Computed values

outward diffusion of B at the W(110) surface, 1.8 B atoms/nm², from its most stable site 2.15 to 4.3 Å deep to that up to 2.15 Å deep
functional: rev-vdW-DF2
remark: not checked against measurements
overall barrier height excluding zero-point energy: 1.68 eV
barrier zero-point correction ΔZPE: -0.04 eV
kinetic prefactor (300 °C): 9.2e+12 s⁻¹

a-GaZnO (Ga:Zn = 1:2), O atom (bonded to 1 Ga and 3 Zn; 3.08 Å from the defect) at an O vacancy holding two H (charge 0; as two H on metals; the missing O was bonded to 4 Zn; nearest metals Zn at 1.6 Å, Zn at 1.8 Å, Zn at 2.3 Å, Zn at 2.6 Å and Zn at 3.4 Å)
functional: r2SCAN
remark: such values missed their lab check; a learned potential made the glass
C_Q (e²qQ/h) of ¹⁷O: -2.08 MHz
ηQ: 0.79